r2SCAN+rVV10 gives h-BN-like ZnO with 33.3% Mn substitution on the cation sublattice, layers constrained to be planar (0 GPa, Zn32Mn16O48 quasirandom supercell, single configuration) a volume per cation of 23.28 Å^3, a lattice parameter ratio c/a of 1.279 and a total spin moment of the supercell, FM-initialized of 79.5 Bohr magnetons.
r2SCAN+rVV10 gives SF6/hydroxylated β-Ga2O3(010) with terminal and bridging OH coverages of 5.8 and 5.8 nm⁻² respectively (intact molecule, surface coverage 0.73 nm^-2) a min. nonbonded d(F···Ga), F in adsorbate, Ga in surface of 2.79 Å and a largest adsorption-induced change in S-F bond length of 0.017 Å.
r2SCAN predicts that an In atom (bonded to 4 O; 3.43 Å from the defect) at an O vacancy (charge +2; the missing O was bonded to 2 In and 2 Zn; nearest metals Zn at 2.2 Å, In at 2.3 Å, In at 2.5 Å, Zn at 2.5 Å and In at 3.4 Å) in amorphous In-Ga-Zn oxide (In:Ga:Zn = 10:1:1) (remark: such values missed their lab check, which had only other elements; a learned potential made the glass) has a ¹¹⁵In NQCC (C_Q) of -283 MHz and an electric-field-gradient (EFG) asymmetry η of 0.46.
PBE0-D3(BJ)/SMD//B3LYP-D4 gives the reaction Si(OH)3(N(CH3)(SiH3)) + HF → SiH3(NHCH3) + SiF(OH)3 in aqueous solution (1 M in pure H2O, no dissociation, no explicit solvent waters) (remark: checked against only a few measurements; the continuum hydrates HF too weakly) a Δ_rG(25 °C) of -76.1 kJ mol⁻¹.